First-principles data

| crystal | case | method | remark | result |
|---|---|---|---|---|
| clean monoclinic HfO2(001) surface | surface Hf atom (bonded to 5 O, and to F of the adsorbate; 0.8 Å below the adsorbate-free surface's top heavy atom) beside reacted F2 (split into 2 × F (on Hf)), coverage 0.95 per nm² | PBEsol ΔSCF on r2SCAN+rVV10 geometries | its lab check passed, but had no case like this; the surface is metastable, as it has a lower form; other products may be lower; less sure for a transition metal in a compound | core-level Hf 4f7/2 binding-energy shift (relative to the substrate's own line) -0.02 eV |
| hydroxylated monoclinic ZrO2(-111) surface (4.5 bridging OH/nm²) | Hf atom (in C6H16HfN2; bonded to 2 N, and to 4 O of the surface) of the adsorbed product of the step O-H* + O-Hf(NEtMe)3* → (O)2Hf(NEtMe)2* + HNEtMe (earlier: Hf(NEtMe)4 binds at O-H and loses NEtMe as HNEtMe), coverage 0.75 per nm² | HSE06 ΔSCF on r2SCAN+rVV10 geometries | not checked against measurements; the product may have lower forms; less sure for a transition metal in a compound | core-level Hf 4f7/2 binding-energy shift (relative to Hf bonded to 4 N in gaseous Hf(NEtMe)4) -0.25 eV |